Computed values

V2TiReS8 (space group Pmm2) was studied in v2-sregTM, where its density of states N(E) averaged over approximately EF ± 0.4 eV equals 0.244 states/eV per atom, its spin polarization around the Fermi energy equals 37.03 % and its largest local magnetic moment (spin contribution) equals 0.836 Bohr magnetons.
Mn2AlGaGe2 (space group Imma) (spins ferromagnetic) was studied in r²SCAN, where its density of states N(E) averaged over approximately EF ± 0.4 eV equals 0.390 states/eV per atom, its spin polarization around the Fermi energy equals 20.67 % and its largest local magnetic moment (spin contribution) equals 2.392 Bohr magnetons.
W3TaSe8 (space group Imm2, orthorhombic) was studied in LDA, where its density of states N(E) averaged over approximately EF ± 0.4 eV equals 0.284 states/eV per atom.
Cu3Si2GeP6 (space group C2, monoclinic) was studied in GGA-PBEsol, where its density of states N(E) averaged over approximately EF ± 0.4 eV equals 0.315 states/eV per atom.
Within GGA-PBEsol, NiFeTa3 (space group Cmme, orthorhombic) is found to have a density of states N(E) averaged over approximately EF ± 0.4 eV of 0.857 states/eV per atom, a spin polarization around the Fermi energy of -8.27 % and a largest local magnetic moment (spin contribution) of 1.760 Bohr magnetons.
Ag2MgTeSe4 (space group Imma, orthorhombic) (biaxially strained by +0.5% in the (010) plane) was studied in HSE, where its density of states N(E) averaged over approximately EF ± 0.4 eV equals 0.141 states/eV per atom.
Fe5B2Si (space group I4/mcm, tetragonal) was studied in r²SCAN, where its density of states N(E) averaged over approximately EF ± 0.4 eV equals 0.559 states/eV per atom, its spin polarization around the Fermi energy equals -39.23 % and its largest local magnetic moment (spin contribution) equals 2.492 Bohr magnetons.
C20H20AsF6O4S12 (space group P-1, triclinic) (at 4 gigapascals) was studied in r2SCAN+D3(BJ), where its density of states N(E) averaged over approximately EF ± 0.4 eV equals 0.062 states/eV per atom.
Bi2In3Au9Sb (space group R3, rhombohedral) (at 2 gigapascals) was studied in GGA-PBEsol, where its density of states N(E) averaged over approximately EF ± 0.4 eV equals 0.344 states/eV per atom.
Within mBEEF, ScCo2C (space group P6222) (at 7.5 GPa) is found to have a density of states N(E) averaged over approximately EF ± 0.4 eV of 0.763 states/eV per atom.
AlCuPtMn (space group F-43m, cubic) (tetrahedral spin order) was studied in GGA-PBEsol, where its density of states N(E) averaged over approximately EF ± 0.4 eV equals 0.513 states/eV per atom and its largest local magnetic moment (spin contribution) equals 3.483 Bohr magnetons.
NiFe2B (space group I-4, tetragonal) (uniaxial strain ε = +1% along [001]) was studied in GGA-PBEsol, where its density of states N(E) averaged over approximately EF ± 0.4 eV equals 0.931 states/eV per atom, its spin polarization around the Fermi energy equals -18.26 %, its largest local magnetic moment (spin contribution) equals 1.878 Bohr magnetons, its strain energy equals 1.053 meV/atom and its uniaxial stress σ (positive in tension) equals 3.459 GPa.
Cu9Ca2Sr (space group R-3m, rhombohedral) (biaxially strained by -3% in the (0001) plane) was studied in WC, where its density of states N(E) averaged over approximately EF ± 0.4 eV equals 0.436 states/eV per atom.
Within GGA-PBEsol, AuIn2 (space group Pnma) (+2% biaxial strain in the (010) plane, other dimensions held) is found to have a density of states N(E) averaged over approximately EF ± 0.4 eV of 0.401 states/eV per atom, a strain energy of 8.029 meV/atom and a mean in-plane normal stress in the tension-positive convention of 2.766 GPa.
Within vdW-DF3-opt1, SnWTa2S8 (space group Cm, monoclinic) (at 1 gigapascals) is found to have a density of states N(E) averaged over approximately EF ± 0.4 eV of 0.388 states/eV per atom.
Mo13Nb3 (space group Amm2, orthorhombic) was studied in HSE, where its density of states N(E) averaged over approximately EF ± 0.4 eV equals 0.436 states/eV per atom.
Al2Co7 (space group P-3m1, trigonal) (without spin polarization) was studied in vdW-DF-C09, where its density of states N(E) averaged over approximately EF ± 0.4 eV equals 2.247 states/eV per atom.
Within r²SCAN, Ni8IrTa2 (space group C2/m, monoclinic) (biaxially strained by -0.75% in the (001) plane) is found to have a density of states N(E) averaged over approximately EF ± 0.4 eV of 0.969 states/eV per atom, a strain energy of 1.651 meV/atom and a mean in-plane normal stress in the tension-positive convention of -2.944 GPa.
ordered Ba0.5Sr0.5CuSi (space group P-6m2, hexagonal) (using the BaSrAu2Si2 cell parameters) was studied in GGA-PBEsol, where its density of states N(E) averaged over approximately EF ± 0.4 eV equals 0.705 states/eV per atom.
Ta3Mg2O8 (space group C2/m, monoclinic) (using the Mg2V3O8 cell parameters) was studied in r²SCAN (remark: doubtful: a missing or small moment may come from starting with too little spin, or none), where its density of states N(E) averaged over approximately EF ± 0.4 eV equals 0.214 states/eV per atom.
NbWC2 (space group Pmm2) was studied in r²SCAN, where its density of states N(E) averaged over approximately EF ± 0.4 eV equals 0.494 states/eV per atom.
Within r²SCAN, Ni4RuCo3Si4 (space group P-1, triclinic) (remark: doubtful: the cells may be in different spin or electronic states, so their differences needn't come from the stated change) is found to have a density of states N(E) averaged over approximately EF ± 0.4 eV of 0.764 states/eV per atom.
Zr2HfCo2S8 (space group C2/m, monoclinic) was studied in PBEsol+SOC, where its density of states N(E) averaged over approximately EF ± 0.4 eV equals 0.472 states/eV per atom.
Within GGA-PBEsol, NbVO4 (space group Cmm2, orthorhombic) (120° spin spiral) is found to have a density of states N(E) averaged over approximately EF ± 0.4 eV of 0.640 states/eV per atom, a largest local magnetic moment (spin contribution) of 1.348 Bohr magnetons and a total energy difference ΔE relative to the FM-initialised state of 69.98 meV per V atom.
Within r2SCAN+D3(BJ), AgSb2Br12 (space group P-1) (+1.2% biaxial strain in the (001) plane) is found to have a density of states N(E) averaged over approximately EF ± 0.4 eV of 0.398 states/eV per atom, a strain energy of 0.632 meV/atom and a mean in-plane normal stress in the tension-positive convention of 0.288 GPa.
Within r²SCAN, Ni4Co3PdGe4 (space group P3m1, trigonal) (remark: doubtful: the cells may be in different spin or electronic states, so their differences needn't come from the stated change) is found to have a density of states N(E) averaged over approximately EF ± 0.4 eV of 0.734 states/eV per atom.
Au9InSn2 (space group P-6m2) was studied in GGA-PBEsol, where its density of states N(E) averaged over approximately EF ± 0.4 eV equals 0.322 states/eV per atom.
Within TASK, SnNbZrS6 (space group P-31c, trigonal) is found to have a density of states N(E) averaged over approximately EF ± 0.4 eV of 0.233 states/eV per atom.
Ni6PdCo2Fe3 (space group Pmm2, orthorhombic) was studied in LDA, where its density of states N(E) averaged over approximately EF ± 0.4 eV equals 0.958 states/eV per atom, its spin polarization around the Fermi energy equals -46.65 % and its largest local magnetic moment (spin contribution) equals 2.789 Bohr magnetons.
Within LDA, Cu2Rh7Sr3 (space group R-3m, rhombohedral) (at 2.5 gigapascals) is found to have a density of states N(E) averaged over approximately EF ± 0.4 eV of 1.206 states/eV per atom.
ordered Sn3Te0.5Se0.5 (space group Pmm2, orthorhombic) (biaxially strained by -1.6% in the (010) plane) was studied in TM (remark: doubtful), where its density of states N(E) averaged over approximately EF ± 0.4 eV equals 0.392 states/eV per atom.
In3Pu (space group P4/mmm, tetragonal) (+2.4% (001) biaxial strain, out-of-plane dimension fixed) was studied in GGA-PBEsol (remark: not the ground state), where its density of states N(E) averaged over approximately EF ± 0.4 eV equals 2.094 states/eV per atom and its mean in-plane normal stress in the tension-positive convention equals 3.103 GPa.